compound; system; method; remark; E_seg relative to a substitutional site in bulk Cu (negative if bound) [eV]
Ti impurity at the fcc-Cu Σ13(431)[-111] STGB; substituting on the most open Cu site, one solute atom per 0.98 nm²; r²SCAN; this method missed its lab check; -0.64